Calculations on TiPdGe (space group P6̄2m, #189) (uniaxial strain ∥ [112̄0]: +0.5%) with PET-OMat-S (machine-learned potential) (remark: without LO-TO splitting) yield a highest optical phonon frequency at Γ of 244 1/cm.
With SevenNet-0 (machine-learned potential), we obtain for Sr₂SiAl₇ (space group P4̄m2, #115) (remark: without LO-TO splitting) a highest optical phonon frequency at Γ of 307 1/cm.
With HSE, we obtain for Nb4GaSi (space group I422) (remark: without LO-TO splitting) a highest optical phonon frequency at Γ of 391 1/cm.
With PET-MAD-S 1.6 (machine-learned potential), we obtain for chalcopyrite CdSiAs₂ (under biaxial strain of +2% in the (100) plane, other dimensions fixed) (remark: without LO-TO splitting) a highest optical phonon frequency at Γ of 365 1/cm.
With GGA-PBEsol, we obtain for YRu₂GeAs (space group I4mm, #107) (remark: without LO-TO splitting) a highest optical phonon frequency at Γ of 296 1/cm.
Calculations on Na₂CdSnS₄ (space group I4̄, #82) with r²SCAN (remark: without LO-TO splitting) yield a highest optical phonon frequency at Γ of 349 1/cm.
With HSE, we obtain for YNbN2 (space group P63/mmc) (remark: without LO-TO splitting) a highest optical phonon frequency at Γ of 695 1/cm.
With GGA-PBEsol, we obtain for VPtGe (space group P2₁/m, #11) (biaxially strained by +4.5% in the (100) plane) (remark: without LO-TO splitting) a highest optical phonon frequency at Γ of 283 1/cm.